First-principles data

Within r2SCAN meta-GGA, Sc2IrO5 (space group P1) is found to have a heat of formation of -2.68 eV atom⁻¹.